Compound; Space group; Case; Method; Lattice thermal conductivity within one 100 nm grain (a) [W/(m K)]; Lattice thermal conductivity within one 100 nm grain (b) [W/(m K)]; Lattice thermal conductivity within one 100 nm grain (c) [W/(m K)]
strontium lutetium oxide (Sr3Lu4O9); R3; temp. 600 K; r2SCAN; 1.8; 1.8; 1.8
cadmium gallium tin arsenide (CdGa2SnAs4); I-42m; temp. 600 K; r2SCAN+rVV10; 3.1; 3.1; 2.4
SrMgP2O7; P21/c; temp. 300 K; r2SCAN; 2.0; 2.0; 1.7
Sr4SiP4; P42/nmc; temp. 600 K; r2SCAN+rVV10; 1.4; 1.4; 1.4